Co2PdSi2 in P4/mbm
functional: WC
remark: doubtful: it includes the strain energy of another functional's geometry
formation energy from the elements: -0.58 eV per atom

Ag3CuSe2 in R32, (11-20) in-plane biaxial strain of -0.5%
functional: HSE03
average volume per atom: 21.5 Å^3/atom

GeSb2Se4 in I-4m2
functional: vdW-DF3-opt1
formation energy from the elements: -0.16 eV per atom

rock-salt SrO in Fm-3m, (110) in-plane biaxial strain of +3%
functional: optB86b-vdW
conduction-band effective mass: 0.52 m_0
measured: unstrained SrO (Fm-3m): electron mass 0.77 m_e (polaron, Hall mobility)

PbHgSe2 in Pnma
functional: HSE06
remark: doubtful: it includes the strain energy of another functional's geometry
formation energy from the elements: -0.41 eV per atom

La4IrO7 in C2/m, at 2 gigapascals
functional: PBEsol
average volume per atom: 14.9 Å^3/atom

ErSeI in Pmmn, (001) in-plane biaxial strain of +0.5%
functional: r²SCAN+D3(BJ)
remark: not the ground state
magnetic moment: 1.00 Bohr magnetons per atom

Cu7Ag in Fm-3m
functional: LAK
calculated band gap: 0.00 eV

IrPt8 in I4/mmm
functional: SCAN+rVV10
density of electronic states g(E) within roughly 0.2 eV on either side of the Fermi level: 1.612 states/eV per atom

ZrSnPtSe3Te3 in Cm, (100) in-plane biaxial strain of +1.6%
functional: rVV10
density of electronic states g(E) within roughly 0.4 eV on either side of the Fermi level: 0.319 states/eV per atom
elastic strain energy: 3.983 meV/atom
average in-plane normal stress (+ tensile, − compressive): 1.450 GPa

MoCoGe in Pnma, at 6 gigapascals
functional: vdW-DF-C09
density of electronic states g(E) within roughly 0.4 eV on either side of the Fermi level: 0.889 states/eV per atom

CdGeO3 in R-3c, keeping the ZnGeO3 lattice
functional: PBEsol
direction-averaged hole mass mh (harmonic mean): 1.635 m_0